DFT results

DFT (PBEsol) predicts that the (100) surface of Al5PSb4 (space group I-4) (9.5 Å film) has a mean distance to the nearest neighbour of 2.540 Å, a distance between the film's outermost nuclei of 8.544 Å and a shortest distance between two atoms of 2.379 Å.